zinc-blende GaAs (F-43m), interstitial Au; DD-RSH-CAM (remark: a lower state may be missing; this method missed its lab check); highest stable charge 1 e; lowest stable charge -1 e
zirconia (ZrO₂) (No. 29), Au interstitial (Auᵢ); DD-RSH-CAM (remark: a lower state may be missing; the carriers may be the host's own; a charge may not be stable; a further charge may be stable; this method missed its lab check); highest stable charge 4 e
2H-WS2 (P63/mmc), Cr on W's site; r2SCAN+rVV10 with HSE06 band edges (remark: this method missed its lab check); highest stable charge 0.00 e; lowest stable charge -1 e
fluorite calcium fluoride, H interstitial (Hᵢ); r2SCAN with HSE06 band edges; highest stable charge 1 e; lowest stable charge -1 e
cubic zinc selenide, W dopant on a Zn site (WZn); r2SCAN with HSE06 band edges (remark: a further charge may be stable); highest stable charge 2 e; lowest stable charge 0.00 e
B-tantalum pentoxide, Ti interstitial (Tiᵢ); r2SCAN with HSE06 band edges (remark: a lower state may be missing; a further charge may be stable); highest stable charge 4 e; lowest stable charge 0.00 e
ordered Hf₀.₅Zr₀.₅O₂ (No. 65), C dopant on a Hf site (CHf); r2SCAN with HSE06 band edges (remark: a further charge may be stable; the carriers may be the host's own; a charge may not be stable); highest stable charge 4 e
m-hafnium oxide, Y dopant on a Hf site (YHf); HSE06 (remark: not checked against measurements); highest stable charge 1 e; lowest stable charge -1 e
2H-aluminum nitride, Ni dopant on an Al site (NiAl); HSE06 (remark: this method missed its lab check); highest stable charge 1 e; lowest stable charge -2 e
3C-silicon carbide, Co dopant on a Si site (CoSi); DD-RSH-CAM (remark: this method missed its lab check); highest stable charge 1 e; lowest stable charge -2 e
Al₇BN₈ (No. 8), Ga dopant on an Al site (GaAl), ordered alloy, Wyckoff position 4b, coordinated by 4 N at an average distance of 1.90 Å; r2SCAN with HSE06 band edges (remark: a further charge may be stable); highest stable charge 2 e; lowest stable charge 0.00 e
zinc-blende BP (F-43m), interstitial Cl; HSE06 (remark: a lower state may be missing; this method missed its lab check); highest stable charge 1 e
ordered In₀.₇₅Al₀.₂₅As (No. 215), Cl dopant on an As site (ClAs), chemically ordered alloy; HSE06 (remark: a further charge may be stable); highest stable charge 2 e; lowest stable charge 0.00 e
alpha-aluminum fluoride, Y dopant on an Al site (YAl); HSE06; highest stable charge 1 e; lowest stable charge 0.00 e
indium gallium zinc oxide (ZnInGaO₄) (No. 160), Be dopant on a Ga site (BeGa); DD-RSH-CAM (remark: the carriers may be the host's own; a charge may not be stable; this method missed its lab check); highest stable charge 1 e
zinc-blende InSb (F-43m), Mo on In's site; r2SCAN+rVV10 with HSE06 band edges (remark: a further charge may be stable; this method missed its lab check); highest stable charge 1 e; lowest stable charge 0.00 e
rock-salt magnesium oxide, Pt interstitial (Ptᵢ); DD-RSH-CAM (remark: a lower state may be missing; the guest may have taken a host atom's site; a further charge may be stable; this method missed its lab check); highest stable charge 4 e
C (Fd-3m), interstitial N; HSE06 (remark: a lower state may be missing; this method missed its lab check); highest stable charge 1 e; lowest stable charge -1 e
2H-WSe2 (P63/mmc), interstitial Si; DD-RSH-CAM (remark: a lower state may be missing; a further charge may be stable; this method missed its lab check); highest stable charge 2 e; lowest stable charge -2 e
diamond cubic Si (Fd-3m), Cd on Si's site; HSE06; highest stable charge 1 e
β-molybdenum disilicide (No. 180), Se dopant on a Si site (SeSi); DD-RSH-CAM (remark: a charge may not be stable; this method missed its lab check); highest stable charge 2 e
alpha-molybdenum ditelluride, As dopant on a Te site (AsTe); HSE06 (remark: a further charge may be stable; not checked against measurements); highest stable charge 0.00 e; lowest stable charge -1 e
zinc-blende Ge₀.₅Si₀.₅ (No. 216), Pd dopant on a Ge site (PdGe); DD-RSH-CAM (remark: a further charge may be stable); highest stable charge 0.00 e
romarchite (tin monoxide), Rh dopant on a Sn site (RhSn); HSE06 (remark: this method missed its lab check); highest stable charge 0.00 e; lowest stable charge -1 e